Computed values

Ca2ScPt4Si3 (space group P-4m2, #115) by r²SCAN → Re(ε) at 633 nm -2.6, Im(ε) at 633 nm 9.6